Calculated properties

- OH-terminated amorphous SiO2 (4.1 OH nm⁻²), surface O atom (bonded to 2 Si; 2.8 Å below the surface's top heavy atom; one of 14 alike): HSE06 ΔSCF on r²SCAN+rVV10 geometries (remark: its lab check passed, but had no case like this; one small patch, and a learned potential made the glass; the surface is metastable, as it has a lower form) core-level O 1s binding energy (from the vacuum level, calibrated to one measured line) 538.13 eV, core-level O 1s binding-energy shift (relative to the substrate's own line) -0.04 eV
- oxygen-vacancy–chlorine complex near the interface of an amorphous HfO2 film on amorphous In3GaZn2O8, 0.5 Å from interface 1 on the amorphous In3GaZn2O8 side: DFT-HSE06 (remark: one site in one model; shallow levels aren't counted) stable charge across the gap of amorphous In3GaZn2O8 1 e
- (0001)-oriented hexagonal La2O3 with a hydroxyl-terminated surface carrying 10.0 OH sites per nm², (dimethylamino)trimethylsilane adsorbed, 1.20 nm² slab cell, gas phase at 10 Pa: transition-state theory on r²SCAN+rVV10 (remark: not checked against measurements; the slab has a lower form; the surface has many forms, and lower ones may exist) log10 of the equilibrium fractional coverage by the intact molecule, ignoring reactions (250 °C) -7.1
- Si0.25Ge0.75(001)-(2×1), clean surface, reaction SiH3CH3(g) → SiH2CH3* + H* (dissociative adsorption) at the two atoms of one dimer (bare Si and bare Si), surface cell area 2.51 nm²: HSE06-D3(BJ)//r²SCAN+rVV10 (remark: not checked against measurements; one random arrangement of the alloy) adsorption energy before reaction (negative if bound) -0.65 eV, reaction energy (from the separated reactants to the product) -2.34 eV